First-principles data

## ordered In$_{0.875}$Ga$_{0.125}$As [I$\bar{4}$m2, no. 119], Te$_{As}$ center (next to 4 In), 1 out of 16
MS1 results
theoretical gap between filled and empty levels: 0.000 eV